Computed values

Crystal & Space group & Method & Result \\
\hline
YPd$_2$In$_2$ & P2$_1$/m & DFT-r2SCAN & field gradient Vzz (Y) 14.3 ×10²¹ V/m²; field gradient's asymmetry (Y) 0.12 \\
KAcSnBr$_6$ & P4$_2$nm & r²SCAN+rVV10 & field gradient Vzz (Sn) -1.21 ×10²¹ V/m²; field gradient's asymmetry (Sn) 0.03 \\
Ba$_4$GaAs$_4$ & P4$_2$/nmc & r²SCAN+rVV10 & field gradient Vzz (Ba) -4.76 ×10²¹ V/m²; field gradient's asymmetry (Ba) 0.88; quadrupole coupling size (Ba) 27.2 MHz; highest NQR line (Ba) 15.2 MHz; field gradient Vzz (Ga) 0.79 ×10²¹ V/m²; field gradient's asymmetry (Ga) 0.00 \\
Ba$_2$CaWO$_6$ & C2/m & DFT-r2SCAN & field gradient Vzz (Ba) -2.07 ×10²¹ V/m²; field gradient's asymmetry (Ba) 0.65; quadrupole coupling size (Ba) 11.8 MHz; highest NQR line (Ba) 6.30 MHz; field gradient Vzz (Ca) 0.24 ×10²¹ V/m²; field gradient's asymmetry (Ca) 0.92 \\
Sr$_2$Ag$_2$Sn$_3$ & Cmcm & DFT-r2SCAN & field gradient Vzz (Ag) -2.71 ×10²¹ V/m²; field gradient's asymmetry (Ag) 0.37 \\
Ca$_2$Ir$_2$Al & C2/c & DFT-r2SCAN & field gradient Vzz (Ca) 3.82 ×10²¹ V/m²; field gradient's asymmetry (Ca) 0.81; quadrupole coupling size (Ca) 3.77 MHz; highest NQR line (Ca) 0.752 MHz; field gradient Vzz (Al) -3.43 ×10²¹ V/m²; field gradient's asymmetry (Al) 0.66 \\
Na$_6$HfF$_{12}$ & P$\bar{1}$ & DFT-r2SCAN & field gradient Vzz (Hf) 17.6 ×10²¹ V/m²; field gradient's asymmetry (Hf) 0.57; quadrupole coupling size (Hf) 1434 MHz; highest NQR line (Hf) 297 MHz \\
RbSrBrCl$_2$ & P4/mbm & r²SCAN+rVV10 & field gradient Vzz (Cl) -2.43 ×10²¹ V/m²; field gradient's asymmetry (Cl) 0.58; quadrupole coupling size (Cl) 4.80 MHz; highest NQR line (Cl) 2.53 MHz \\
Mg$_8$Pt$_4$B & Fd$\bar{3}$m & DFT-r2SCAN & field gradient Vzz (B) 0.00 ×10²¹ V/m² \\
La2SnSi2 & Cmmm & DFT-r2SCAN & field gradient Vzz (Si) -3.00 ×10²¹ V/m²; field gradient's asymmetry (Si) 0.48 \\
C$_{26}$H$_{24}$Cl$_2$N$_8$NiO$_{10}$S$_2$ & P$\bar{1}$ & r²SCAN+rVV10 & field gradient Vzz (Ni) 3.32 ×10²¹ V/m²; field gradient's asymmetry (Ni) 0.50; quadrupole coupling size (Ni) 13.0 MHz; highest NQR line (Ni) 6.77 MHz; field gradient Vzz (S) 14.9 ×10²¹ V/m²; field gradient's asymmetry (S) 0.48 \\
Ca$_4$In$_2$Ga & R$\bar{3}$m & DFT-r2SCAN & field gradient Vzz (In) -0.54 ×10²¹ V/m²; field gradient's asymmetry (In) 0.00; quadrupole coupling size (In) 10.1 MHz; highest NQR line (In) 1.68 MHz; field gradient Vzz (Ga) 0.61 ×10²¹ V/m²; field gradient's asymmetry (Ga) 0.00 \\
Cs$_3$Pb$_4$Cl$_{12}$ & Im$\bar{3}$ & r²SCAN+rVV10 & field gradient Vzz (Cs) -3.39 ×10²¹ V/m²; field gradient's asymmetry (Cs) 0.59; quadrupole coupling size (Cs) 0.281 MHz; highest NQR line (Cs) 0.058 MHz; field gradient Vzz (Pb) 5.11 ×10²¹ V/m²; field gradient's asymmetry (Pb) 0.00 \\
antipolar orthorhombic ZrO$_2$ & - & DFT-r2SCAN & field gradient Vzz (Zr) 5.17 ×10²¹ V/m²; field gradient's asymmetry (Zr) 0.13; quadrupole coupling size (Zr) 22.0 MHz; highest NQR line (Zr) 6.58 MHz \\
NiIr4CuGa2 & P4/mmm & DFT-r2SCAN & field gradient Vzz (Ni) 1.62 ×10²¹ V/m²; field gradient's asymmetry (Ni) 0.00; quadrupole coupling size (Ni) 6.34 MHz; highest NQR line (Ni) 3.17 MHz; field gradient Vzz (Cu) 0.57 ×10²¹ V/m²; field gradient's asymmetry (Cu) 0.00 \\
NbPt12Sn3 & P4/mmm & DFT-r2SCAN & field gradient Vzz (Nb) 1.09 ×10²¹ V/m²; field gradient's asymmetry (Nb) 0.00; quadrupole coupling size (Nb) 8.43 MHz; highest NQR line (Nb) 1.40 MHz \\
La$_3$BeSbS$_7$ & P6$_3$ & DFT-r2SCAN & field gradient Vzz (La) -7.98 ×10²¹ V/m²; field gradient's asymmetry (La) 0.66; quadrupole coupling size (La) 39.7 MHz; highest NQR line (La) 8.12 MHz; field gradient Vzz (Be) 0.126 ×10²¹ V/m²; field gradient's asymmetry (Be) 0.00 \\
YTiGe & I4/mmm & DFT-r2SCAN & field gradient Vzz (Y) -1.52 ×10²¹ V/m²; field gradient's asymmetry (Y) 0.00; field gradient Vzz (Ti) -0.30 ×10²¹ V/m²; field gradient's asymmetry (Ti) 0.08; quadrupole coupling size (Ti) 1.81 MHz; highest NQR line (Ti) 0.387 MHz \\
Li(N$_2$H$_4$)$_2$(BH$_4$) & Pca2$_1$ & r²SCAN+rVV10 & field gradient Vzz (Li) -0.13 ×10²¹ V/m²; field gradient's asymmetry (Li) 0.89; quadrupole coupling size (Li) 0.126 MHz; highest NQR line (Li) 0.071 MHz; field gradient Vzz (B) -0.12 ×10²¹ V/m²; field gradient's asymmetry (B) 0.37 \\
RbCdAlF$_6$ & Imma & DFT-r2SCAN & field gradient Vzz (Rb) 1.20 ×10²¹ V/m²; field gradient's asymmetry (Rb) 0.11; quadrupole coupling size (Rb) 3.87 MHz; highest NQR line (Rb) 1.94 MHz; field gradient Vzz (Cd) 10.2 ×10²¹ V/m²; field gradient's asymmetry (Cd) 0.66 \\
Ca$_2$Ni$_2$Ge$_2$N & C2/m & DFT-r2SCAN & field gradient Vzz (N) -1.15 ×10²¹ V/m²; field gradient's asymmetry (N) 0.82; quadrupole coupling size (N) 0.570 MHz; highest NQR line (N) 0.545 MHz \\
NaSc3Br8 (sodium scandium bromide) & Cmc21, no. 36 & r²SCAN+rVV10 & field gradient Vzz (Na) 0.30 ×10²¹ V/m²; field gradient's asymmetry (Na) 0.79; quadrupole coupling size (Na) 0.743 MHz; highest NQR line (Na) 0.408 MHz \\
Mn3Pd12Sb & P4/mmm & DFT-r2SCAN & field gradient Vzz (Sb) 1.17 ×10²¹ V/m²; field gradient's asymmetry (Sb) 0.00; quadrupole coupling size (Sb) 15.4 MHz; highest NQR line (Sb) 4.62 MHz \\
La(BF$_4$)$_3$ & P6$_3$/m & DFT-r2SCAN & field gradient Vzz (La) -5.15 ×10²¹ V/m²; field gradient's asymmetry (La) 0.00; quadrupole coupling size (La) 25.7 MHz; highest NQR line (La) 5.50 MHz; field gradient Vzz (B) -0.98 ×10²¹ V/m²; field gradient's asymmetry (B) 0.04 \\